* BaPbZr₂O₆ (Pmm2), (001) in-plane biaxial strain of -3%: DFT (PBEsol) min. optical phonon freq. at Γ (imag. as negative) 52.74 cm⁻¹, average high-frequency dielectric constant 5.413, long-wavelength index of refraction (isotropic average) 2.327
* LuScTa2O8 (P2): SevenNet-0 (machine-learned potential) G_Hill 60.47 GPa, Young's modulus E in the Hill approximation 160.6 GPa, ν_VRH 0.328, longitudinal acoustic velocity (polycrystalline average) 5.443 km s⁻¹, v_t (polycrystal) 2.757 km s⁻¹, θ_D from the mean sound velocity 398.1 K
* tetragonal perovskite barium metatitanate, +1% strain applied along the [001] axis: MACE-MPA-0 (machine-learned potential) min. optical phonon freq. at Γ (imag. as negative) -135.1 cm⁻¹
* AgIn (Fd3̄m): r2SCAN meta-GGA volume per atom 21 Å³/atom